First-principles data

| crystal | symmetry | method | semilocal electron affinity [eV] | semilocal ionisation energy [eV] |
|---|---|---|---|---|
| BaCuAl3N4(100) slab | P-1 | DFT-r2SCAN | -0.27 | 1.66 |